| crystal | system | functional | average S–Ga bond length (4 bonds of the defect S, 64-site supercell, single k-point) [angstrom] |
|---|---|---|---|
| GaSb-I | S on the Sb site (S<sub>Sb</sub>), charge +1, Td symmetry | RPBE at r2SCAN's lattice | 2.548 |